Computed values

Q: What does HISS give for YCo2SiAs [I4mm] (on the lattice of YCo2SiP)?
A: The density of states within about 0.2 eV of the Fermi level is 0.258 states/eV per atom, the spin polarisation near the Fermi level is 4.30 % and the largest spin moment on one atom is 0.925 μB.

Task: estimate the r2SCAN meta-GGA result for intermetallic SrMoIr [P4/nmm].
Answer: density of states within about 0.2 eV of the Fermi level 0.813 states/eV per atom, Drude plasma energy (mean over directions) 3.593 eV, Drude plasma energy (in the basal plane) 4.257 eV, Drude plasma energy (along c) 1.579 eV, resistivity times mean free path, ρλ (mean over directions) 14.93 10⁻¹⁶ Ω m² and resistivity times mean free path, ρλ (in the basal plane) 10.55 10⁻¹⁶ Ω m²

Q: What does DFT (PBEsol) give for Hf2OSe [R3m]?
A: The density of states within about 0.2 eV of the Fermi level is 0.437 states/eV per atom, the mean Fermi velocity is 4.688 10⁵ m/s, the shear modulus (Hill average) is 63.76 GPa, the Young's modulus (Hill average) is 169.3 GPa, the elastic constant C11 is 242.0 GPa and the elastic constant C12 is 82.86 GPa.

Q: What does r2SCAN meta-GGA give for intermetallic Sc2PdAl3 [R-3m]?
A: The density of states within about 0.2 eV of the Fermi level is 0.660 states/eV per atom.

Task: estimate the LDA+SOC result for scandium hafnium indium carbide (Sc2HfInC) [P4/mmm] (uniaxially strained by +1% along [110]).
Answer: density of states within about 0.2 eV of the Fermi level 0.429 states/eV per atom

Task: estimate the DFT (PBEsol) result for yttrium indium oxide (Y6In2O) [Fm-3m].
Answer: density of states within about 0.2 eV of the Fermi level 0.833 states/eV per atom, shear modulus (Hill average) 38.05 GPa, Young's modulus (Hill average) 95.94 GPa, elastic constant C11 109.6 GPa, elastic constant C12 45.42 GPa and elastic constant C44 42.65 GPa

Task: estimate the DFT (PBEsol) result for intermetallic MoNbNi [Ima2].
Answer: density of states within about 0.2 eV of the Fermi level 0.951 states/eV per atom, shear modulus (Hill average) 102.5 GPa, Young's modulus (Hill average) 269.2 GPa, Drude plasma energy (mean over directions) 3.512 eV, resistivity times mean free path, ρλ (mean over directions) 11.86 10⁻¹⁶ Ω m² and Poisson's ratio (Hill average) 0.313

Task: estimate the HSE06 hybrid DFT result for WC-type NbN (under 2.5 GPa pressure).
Answer: density of states within about 0.2 eV of the Fermi level 0.026 states/eV per atom